Computed values

C₅H₉NO₂PbS (P2₁) by r²SCAN+rVV10 (remark: without LO-TO splitting) -> highest-frequency Γ mode without LO–TO splitting 3352 1/cm